crystal; symmetry; method; result
CaCu2Se4Si; Pmn21; hybrid DFT (HSE06); "theoretical smallest direct gap 2.52 eV; theoretical band gap including spin-orbit coupling 2.43 eV; crystallographic density Dx 4.46 g/cc; energy relative to competing phases 33 meV per atom"
AgAuBa4O6; Cmcm; hybrid DFT (HSE06); "theoretical smallest direct gap 3.14 eV; theoretical band gap including spin-orbit coupling 3.08 eV"
Ag2KS4Sb; I-42m; HSEsol; "theoretical smallest direct gap 2.34 eV; theoretical band gap including spin-orbit coupling 1.50 eV; crystallographic density Dx 4.23 g/cc; energy relative to competing phases -4 meV per atom"
O4SnZr; Cmmm; hybrid DFT (HSE06); "theoretical smallest direct gap 3.89 eV; theoretical band gap including spin-orbit coupling 3.89 eV"